According to r2SCAN+rVV10, alpha-Pb₂BiVO₆ has a calculated band gap of 2.93 eV.
At the HSEsol level, SrAl2S4 (I-4) shows a volume of 23.6 Å³/atom.
At the diffusion Monte Carlo on cohesion (with LDA's fixed nodes) level, (CH₆N₃)(BF₄) (R3m) shows a cohesive energy by diffusion Monte Carlo of 4.42 eV per atom.
At the r2SCAN+rVV10 level, Tl₃BaCl₅ (I4/mmm) shows a net magnetic moment of 0.00 μB/atom.
According to HSE06, Ca₂CuZn₂As₃ (P6₃/mmc) has a net magnetic moment of 0.00 μB/atom.
According to r2SCAN+rVV10, FeGa₂Se₄ (P4̄2c) has a largest atomic moment of 3.31 μB, a magnetisation of 0.00 T and a lead of parallel spins over the best other order of -27.8 meV per magnetic atom.
According to r2SCAN+rVV10, Sr2CaBr6 (Pnnm) has a calculated least direct gap of 5.22 eV.
According to r2SCAN, V₃PdC (Pm3̄m) has a formation energy of -0.34 eV/atom.